PBEsol on r2SCAN geometries predicts that a recoiling Sb atom in Sb2Te3 (tetradymite structure, bonded to 6 Te, 140-atom cell at 0 K, at r2SCAN+rVV10's lattice, kicked about 3° off the line of one of its bonds, towards that neighbour, 3° from pointing at a bonded neighbour, 54° from the c axis, on a line that passes 0.1 Å from the Te atom 3.0 Å ahead, one trajectory after a recoil of 14.3 eV) (remark: not checked against measurements) has a stored defect energy after relaxation of 2.81 eV. r2SCAN gives the Mo recoil in MoS2 (2H polytype, 6-fold S-coordinated, 150-atom supercell at 0 K, r2SCAN+rVV10 lattice constants, recoil ~3° off a bond axis, pointing away from that neighbour, 42° from the nearest bond direction, 47° from the c axis, impact parameter 1.3 Å to the S atom 3.8 Å ahead, single trajectory at a 27.1 eV recoil) (remark: not checked against measurements) a stored defect energy after relaxation of 8.77 eV. r2SCAN gives the F recoil in AlF3 (176-atom α-AlF3 supercell at 0 K, knock-on atom bonded to 2 Al, direction [0.7 0.3 -1 0.95], angle to nearest bond 28°, miss distance 0.8 Å at the F atom 5.0 Å ahead, single MD run after a 42.8 eV kick) (remark: not checked against measurements) a stored defect energy after relaxation of 5.55 eV. r2SCAN predicts that the O recoil in InGaZnO4 (layered, Ga/Zn ordered, cell edges b < a < c, bound to 1 Ga and 3 In, 182 atoms in the cell, 0 K, PKA direction some 3° off [100] (62° from the nearest bond direction), aimed 0.9 Å wide of the In atom 3.9 Å ahead, one 14.3 eV recoil trajectory) (remark: not checked against measurements; may depend on the k-points and the cell's size) has a stored defect energy after relaxation of 6.22 eV.